Calculated properties

Formula; Case; Functional; Remark; Result
bare Ru(0001) surface; "reaction [C2H3O2]* + TiCl4 → Cl* + [C2H3O2]TiCl3* at a full inhibitor layer of acetic acid (bound by AcOH → C2H3O2* + ½ H2; 7.6 per nm²), less one molecule per cell,, 1.57 nm² supercell, gas pressure 10 Pa"; transition-state theory on optB88-vdW//r2SCAN+rVV10; "not checked against measurements; from a constrained structure, not a true saddle; with estimated vibrations"; "Arrhenius activation energy of the reaction from the adsorbed state (250 °C) 0.42 eV; log10 of the rate constant of the reaction from the adsorbed state in s⁻¹ (250 °C) 7.7; log10 of the reverse rate constant in s⁻¹ (250 °C) 0.8; log10 of the forward rate per site in s⁻¹, ignoring the reverse reaction (250 °C) 1.7"
(0001) surface of wurtzite CoO bearing 5.7 bridging OH groups per square nanometre, representing cobalt native oxide; "reaction O-[C6H11]* + MoCl5 → O-MoCl4* + [C6H11]Cl* at a full inhibitor layer of 3-hexyne (bound by hexyne + H* → C6H11*; 2.8 per nm²), less one molecule per cell,, surface cell area 1.40 nm²"; r2SCAN+rVV10; "not checked against measurements; an unconfirmed saddle; its electronic state is in doubt"; "transition-state energy (relative to the separated reactants) -0.45 eV; activation barrier (from the adsorbed state) 2.68 eV"
bare Cu(111); "bis(cyclopentadienyl)dimethylhafnium adsorbed on a full inhibitor layer of butanethiol (bound by BuSH → C4H9S* + ½ H2; 6.1 per nm²), 1.48 nm² cell"; optB88-vdW//r2SCAN+rVV10; not checked against measurements; molecular adsorption energy (negative if bound) -0.63 eV
bare W(110); "reaction [C4H9S]* + Mo(cht)(CO)3 → [C4H9S]Mo(cht)(CO)2* + CO (Mo(cht)(CO)3 = tricarbonyl(cycloheptatriene)molybdenum) at a full inhibitor layer of butanethiol (bound by BuSH → C4H9S* + ½ H2; 6.1 per nm²), 1.48 nm² cell, gas at 10 Pa"; transition-state theory on rev-vdW-DF2//r2SCAN+rVV10; "not checked against measurements; from a constrained structure, not a true saddle; its electronic state is in doubt; the final products' energy is unknown; with estimated vibrations"; "log10 of the net rate per site in s⁻¹, ignoring competing reactions (150 °C) -96.4; log10 of the net rate per site in s⁻¹, ignoring competing reactions (250 °C) -78.9; log10 of the net rate per site in s⁻¹, ignoring competing reactions (350 °C) -66.9"
clean a-HfO2 surface; reaction Hf(OtBu)4 → Hf(OtBu)3* + OtBu* (Hf(OtBu)4 = tetrakis(tert-butoxo)hafnium), 1.19 nm² supercell, gas pressure 10 Pa; transition-state theory on HSE06-D3(BJ)//r2SCAN+rVV10; "r2SCAN+rVV10 missed its lab check on sticking probabilities; crowded by its periodic images; one patch of a glass that a learned potential made"; "Arrhenius activation energy of the reaction from the adsorbed state (250 °C) 0.47 eV; log10 of the rate constant of the reaction from the adsorbed state in s⁻¹ (250 °C) 8.0; log10 of the reverse rate constant in s⁻¹ (250 °C) 6.5; log10 of the forward rate per site in s⁻¹, ignoring the reverse reaction (250 °C) 4.0"
clean (100) surface of TiN; "reaction [C4H9S]* + MoO2Cl2 → Cl* + [C4H9S]MoO2Cl at a full inhibitor layer of butanethiol (bound by BuSH → C4H9S* + ½ H2; 5.6 per nm²), 1.78 nm² supercell, gas pressure 10 Pa"; transition-state theory on r2SCAN+rVV10; "not checked against measurements; from a constrained structure, not a true saddle; other bonds change too; the reference layer relaxed to a lower form; the top may be a constrained point on the way into the layer; with estimated vibrations"; "log10 of the net rate per site in s⁻¹, ignoring competing reactions (250 °C) -12.5; log10 of the net rate per site in s⁻¹, ignoring competing reactions (400 °C) -9.8; log10 of the net rate per site in s⁻¹, ignoring competing reactions (550 °C) -8.0"
a-SiO2 (4.1 OH/nm²) bearing O-Co(CO)2* formed by O-H* + CpCo(CO)2 → O-Co(CO)2* + CpH; reaction Co(CO)2* + H2 → Co(CO)(H2)* + CO, 1.45 nm² supercell, gas pressure 10 Pa; transition-state theory on HSE06-D3(BJ)//r2SCAN+rVV10; "not checked against measurements; one patch of a glass that a learned potential made; the precursor's own reaction is doubtful; the slab has a lower form"; "Arrhenius activation energy of desorption of the gaseous product (250 °C) 0.16 eV; log10 of the rate constant of desorption of the gaseous product in s⁻¹ (250 °C) 12.8"
bare Mo(110) surface; "MoCl5 adsorbed on a full inhibitor layer of hexanethiol (bound by HexSH → C6H13S* + ½ H2; 5.9 per nm²), less one molecule per cell,, 1.54 nm² supercell, gas pressure 10 Pa"; transition-state theory on optB88-vdW//r2SCAN+rVV10; "not checked against measurements; it binds more strongly between the inhibitors; the adsorbed precursor is ionized, so this holds only at about one per cell; the reference layer relaxed to a lower form; with estimated vibrations"; log10 of the equilibrium fractional coverage by the intact molecule, ignoring reactions (400 °C) -1.4
amorphous MoO3 with 4.1 OH/nm² (model of the native oxide on Mo); "H2 adsorbed on a full inhibitor layer of aniline (bound by aniline + OH* → C6H6N* + H2O; 2.7 per nm²), surface cell area 1.46 nm²"; r2SCAN+rVV10; "this method missed its lab check on layers' densities and losses; one patch of a glass that a learned potential made"; molecular adsorption energy (negative if bound) -0.07 eV
amorphous WO3 slab with a surface OH density of 4.1 per nm², modeling the native oxide on tungsten; "reaction MoCl5 → MoCl4* + Cl* at a full inhibitor layer of acetic acid (bound by AcOH + OH* → C2H3O2* + H2O; 3.4 per nm²), less one molecule per cell,, 1.46 nm² supercell, gas pressure 10 Pa"; transition-state theory on r2SCAN+rVV10; "not checked against measurements; a higher saddle may lie on the way; an unconfirmed saddle; one patch of a glass that a learned potential made; with estimated vibrations"; "Arrhenius activation energy of the reaction from the adsorbed state (400 °C) 0.56 eV; log10 of the prefactor of the reaction from the adsorbed state in s⁻¹ (400 °C) 12.5; log10 of the rate constant of the reaction from the adsorbed state in s⁻¹ (400 °C) 8.3; log10 of the reverse rate constant in s⁻¹ (400 °C) 6.9; log10 of the forward rate per site in s⁻¹, ignoring the reverse reaction (400 °C) 2.6"
bare Pt(111) surface; "reaction [C2H3O2]* + Ru(tmm)(CO)3 → [C2H3O2]Ru(tmm)(CO)2* + CO (Ru(tmm)(CO)3 = tricarbonyl(trimethylenemethane)ruthenium) at a full inhibitor layer of acetic acid (bound by AcOH → C2H3O2* + ½ H2; 7.2 per nm²), surface cell area 1.67 nm²"; rev-vdW-DF2//r2SCAN+rVV10; "not checked against measurements; an unconfirmed saddle"; "transition-state energy (relative to the separated reactants) 1.76 eV; activation barrier (from the adsorbed state) 2.04 eV"
β-Si3N4(0001) with 6.0 OH and 6.0 NH per nm²; reaction N-H* + Mo(PhEt)2 → N-Mo(PhEt)(PhEt·H)* (Mo(PhEt)2 = bis(ethylbenzene)molybdenum), 1.50 nm² cell, gas at 10 Pa; transition-state theory on rev-vdW-DF2//r2SCAN+rVV10; "this method missed its lab check on sticking probabilities; a lower path may exist; a structure isn't fully relaxed; its electronic state is in doubt; the path runs on past a lower product; the product can fall back, so it assumes a further step that takes 1 s; the slab has a lower form; with estimated vibrations"; "log10 of the net rate per site in s⁻¹, ignoring competing reactions (150 °C) -62.6; log10 of the net rate per site in s⁻¹, ignoring competing reactions (250 °C) -53.5; log10 of the net rate per site in s⁻¹, ignoring competing reactions (350 °C) -47.4; log10 of the net rate per site in s⁻¹, ignoring competing reactions (450 °C) -42.9"
bare Co(0001) surface; "reaction Ru(tmm)(CO)3 → C7H5O3Ru* + H* (by C-H scission; Ru(tmm)(CO)3 = tricarbonyl(trimethylenemethane)ruthenium) at a full inhibitor layer of acetylacetone (enol) (bound by Hacac → C5H7O2* + ½ H2; 2.7 per nm²), 1.47 nm² supercell, gas pressure 10 Pa"; transition-state theory on rev-vdW-DF2//r2SCAN+rVV10; "not checked against measurements; an unconfirmed saddle; the inhibitors move aside, over an unknown barrier; the top may be a constrained point on the way into the layer; with estimated vibrations"; "log10 of the rate constant of the reaction from the adsorbed state in s⁻¹ (250 °C) -4.9; log10 of the reverse rate constant in s⁻¹ (250 °C) 7.9"